Task: estimate the DFT-r2SCAN result for an In atom (bonded to 5 O; 3.82 Å from the defect) at an O vacancy holding two H (charge 0; as two H on metals; the missing O was bonded to 4 In; nearest metals In at 1.7 Å, In at 2.4 Å, In at 2.4 Å, In at 2.8 Å and Zn at 3.7 Å) in a-InZnO (In:Zn = 2:1) (remark: such values missed their lab check, which had only other elements; a learned potential made the glass; includes a lasting rearrangement of the glass).
Answer: quadrupole coupling C_Q of ¹¹⁵In -196 MHz and field-gradient asymmetry η 0.44

Task: estimate the HSE06 on r2SCAN geometries result for an In atom (with a share of the trapped electrons; neighbours O at 2.07, 2.10, 2.11 and 2.54 Å; nearest metal Ga at 2.67 Å; 1.87 Å from the defect) at an O vacancy holding one H (charge -1; as H on metal; the missing O was bonded to 3 In and 1 Ga; nearest metals Ga at 1.7 Å, In at 1.9 Å, In at 2.4 Å, In at 2.5 Å and In at 3.6 Å) in a-InGaO (In:Ga = 3:1) (remark: such values missed their lab check, which had only other elements; a learned potential made the glass; it may ionize in a larger cell; metals trap two of the electrons, and in HSE06 such forms are almost never as stable as charge +1).
Answer: quadrupole coupling C_Q of ¹¹⁵In 298 MHz and field-gradient asymmetry η 0.56

Q: What does LAK on r2SCAN geometries give for an In atom (bonded to 6 O at 2.08 to 2.50 Å) in a-In–Ga–Zn–O with cation ratio In:Ga:Zn = 3:2:1 (defect-free, quenched sample 6) (remark: such values missed their lab check, which had only other elements; a learned potential made the glass)?
A: The quadrupole coupling C_Q of ¹¹⁵In is 250 MHz.

Q: What does r2SCAN with semicore states give for an In atom (bonded to 6 O at 2.12 to 2.28 Å) in amorphous In2O3 (defect-free, quenched sample 7) (remark: such values missed their lab check, which had only other elements; a learned potential made the glass)?
A: The quadrupole coupling C_Q of ¹¹⁵In is 210 MHz.

Q: What does DFT-r2SCAN give for an In atom (bonded to 5 O; 3.99 Å from the defect) at an O vacancy holding one H (charge -1; as H on metal; the missing O was bonded to 2 In and 2 Zn; nearest metals Zn at 1.7 Å, In at 1.9 Å, Zn at 2.2 Å, In at 2.4 Å and Zn at 3.3 Å) in amorphous In-Ga-Zn oxide (In:Ga:Zn = 3:1:1) (remark: such values missed their lab check, which had only other elements; a learned potential made the glass; it may ionize in a larger cell; metals trap two of the electrons, and in HSE06 such forms are almost never as stable as charge +1)?
A: The quadrupole coupling C_Q of ¹¹⁵In is 188 MHz and the field-gradient asymmetry η is 0.37.

Task: estimate the HSE06 on r2SCAN geometries result for an In atom (with a share of the trapped electrons; neighbours O at 2.09, 2.10, 2.21 and 2.29 Å; nearest metal In at 2.97 Å; 1.62 Å from the defect) at an O vacancy (charge 0; the missing O was bonded to 4 In; nearest metals In at 1.6 Å, In at 1.9 Å, In at 2.0 Å, In at 2.7 Å and In at 3.6 Å) in a-In–Ga–Zn–O with cation ratio In:Ga:Zn = 4:1:1 (remark: such values missed their lab check, which had only other elements; a learned potential made the glass).
Answer: quadrupole coupling C_Q of ¹¹⁵In -201 MHz and field-gradient asymmetry η 0.71

Q: What does LAK on r2SCAN geometries give for an In atom (bonded to 6 O at 2.07 to 2.40 Å) in amorphous In-Ga-Zn oxide (In:Ga:Zn = 2:3:1) (defect-free, quenched sample 4) (remark: such values missed their lab check, which had only other elements; a learned potential made the glass)?
A: The quadrupole coupling C_Q of ¹¹⁵In is 255 MHz.

Q: What does DFT-r2SCAN give for an In atom (bonded to 6 O; to 5 O without the defect; 3.57 Å from the defect) at an O vacancy (charge 0; the missing O was bonded to 1 In and 2 Ga; nearest metals Ga at 1.6 Å, In at 1.9 Å, Ga at 2.4 Å, Zn at 2.8 Å and In at 3.6 Å) in a-In–Ga–Zn–O with cation ratio In:Ga:Zn = 1:2:1 (remark: such values missed their lab check, which had only other elements; a learned potential made the glass)?
A: The quadrupole coupling C_Q of ¹¹⁵In is 341 MHz and the field-gradient asymmetry η is 0.26.

Task: estimate the HSE06 on r2SCAN geometries result for an In atom (bonded to 6 O; 3.96 Å from the defect) at an O vacancy holding one H (charge +1; as H on metal; the missing O was bonded to 2 In and 2 Zn; nearest metals Zn at 1.9 Å, In at 2.3 Å, Zn at 2.6 Å, In at 2.7 Å and Zn at 3.1 Å) in amorphous In-Zn oxide (In:Zn = 1:2) (remark: such values missed their lab check, which had only other elements; a learned potential made the glass).
Answer: quadrupole coupling C_Q of ¹¹⁵In -170 MHz

Task: estimate the HSE06 on r2SCAN geometries result for an In atom (bonded to 6 O; 2.63 Å from the defect) at interstitial H (charge -1; as a hydroxyl; nearest metals Zn at 2.5 Å, In at 2.6 Å, In at 2.8 Å, In at 2.9 Å and In at 3.3 Å) in a-In–Ga–Zn–O with cation ratio In:Ga:Zn = 10:1:1 (remark: such values missed their lab check, which had only other elements; a learned potential made the glass; it may ionize in a larger cell; metals trap two of the electrons, and in HSE06 such forms are almost never as stable as charge +1; the sign means little, as η is near 1).
Answer: quadrupole coupling C_Q of ¹¹⁵In -342 MHz

Task: estimate the DFT-r2SCAN result for an In atom (bonded to 6 O; 3.60 Å from the defect) at an O vacancy (charge +2; the missing O was bonded to 1 In and 2 Ga; nearest metals Ga at 2.1 Å, In at 2.3 Å, Ga at 3.1 Å, Ga at 3.5 Å and In at 3.6 Å) in amorphous In-Ga oxide (In:Ga = 1:5) (remark: such values missed their lab check, which had only other elements; a learned potential made the glass).
Answer: quadrupole coupling C_Q of ¹¹⁵In 244 MHz and field-gradient asymmetry η 0.39

Task: estimate the DFT-r2SCAN result for an In atom (bonded to 5 O; to 6 O without the defect; 3.98 Å from the defect) at an O vacancy (charge 0; the missing O was bonded to 2 In and 1 Ga; nearest metals Ga at 1.5 Å, In at 1.9 Å, In at 2.4 Å, In at 3.2 Å and Ga at 3.3 Å) in a-InGaO (In:Ga = 2:1) (remark: such values missed their lab check, which had only other elements; a learned potential made the glass).
Answer: quadrupole coupling C_Q of ¹¹⁵In 258 MHz and field-gradient asymmetry η 0.30

Task: estimate the LAK on r2SCAN geometries result for an In atom (bonded to 5 O at 2.06 to 2.28 Å) in a-In–Ga–Zn–O with cation ratio In:Ga:Zn = 5:1:6 (defect-free, quenched sample 5) (remark: such values missed their lab check, which had only other elements; a learned potential made the glass).
Answer: quadrupole coupling C_Q of ¹¹⁵In 182 MHz

Q: What does LAK on r2SCAN geometries give for an In atom (bonded to 5 O; 3.44 Å from the defect) at an O vacancy (charge +2; the missing O was bonded to 3 In; nearest metals In at 2.5 Å, In at 2.6 Å, In at 2.6 Å, In at 3.4 Å and In at 3.4 Å) in a-InZnO (In:Zn = 5:1) (remark: such values missed their lab check, which had only other elements; a learned potential made the glass)?
A: The quadrupole coupling C_Q of ¹¹⁵In is -287 MHz.

Q: What does DFT-r2SCAN give for an In atom (bonded to 4 O and 1 H; to 6 O without the defect; 2.03 Å from the defect) at an O vacancy with one H 3.6 Å away (charge -1; as H on metal; the missing O was bonded to 2 In and 1 Zn; the metals nearest to the vacant site are Zn at 1.4 Å, Ga at 1.5 Å, In at 2.4 Å, Zn at 2.9 Å and Zn at 3.5 Å) in amorphous InGaZnO4 (cooled at 3 K/ps) (remark: such values missed their lab check, which had only other elements; a learned potential made the glass; metals trap two of the electrons, and in HSE06 such forms are almost never as stable as charge +1)?
A: The quadrupole coupling C_Q of ¹¹⁵In is -150 MHz and the field-gradient asymmetry η is 0.66.

Q: What does DFT-r2SCAN give for an In atom (bonded to 6 O; 3.69 Å from the defect) at interstitial H (charge -1; as H on metal; nearest metals Zn at 1.6 Å, Zn at 1.7 Å, Zn at 2.0 Å, Zn at 2.6 Å and Zn at 3.4 Å) in a-InZnO (In:Zn = 1:3) (remark: such values missed their lab check, which had only other elements; a learned potential made the glass; usually not the lowest form at this charge)?
A: The quadrupole coupling C_Q of ¹¹⁵In is -229 MHz and the field-gradient asymmetry η is 0.47.